crystal & case & method & remark & result \\
\hline
unpassivated a-HfO$_{2}$ slab without adsorbates & reaction Hf(NMe2)4 → Hf(NMe2)3* + NMe2* (Hf(NMe2)4 = tetrakis(dimethylamido)hafnium) at a full inhibitor layer of butanethiol (bound by BuSH → C4H9S* + H*; 0.8 per nm²), 1.19 nm² supercell & rev-vdW-DF2//r2SCAN+rVV10 & not checked against measurements; an unconfirmed saddle; one patch of a glass that a learned potential made & E$_{TS}$ relative to the separated reactants -1.51 eV; barrier height measured from the adsorbed state 1.14 eV; transition-state energy difference between the inhibited and uninhibited surfaces (inhibited − uninhibited, each at its best site) 1.42 eV \\
methylated a-SiO$_{2}$ (SiOCH model) with 2.8 Si-CH$_{3}$ and 1.4 OH per nm² & reaction O-[C3H9Si]* + AlHMe2 → O-AlHMe* + [C3H9Si]Me (AlHMe2 = hydridodimethylaluminium) at a full inhibitor layer of (dimethylamino)trimethylsilane (bound by SiMe3(NMe2) + H* → SiC3H9* + C2H7N; 0.7 per nm²), at a gas pressure of 10 Pa, in a 1.45 nm² simulation cell & transition-state theory on HSE06-D3(BJ)//r2SCAN+rVV10 & not checked against measurements; one patch of a glass that a learned potential made; the slab may have a lower form; with estimated vibrations & log10 k$_{fwd}$ (k$_{fwd}$ in s⁻¹, adsorbed reactant) at 250 °C -2.1 \\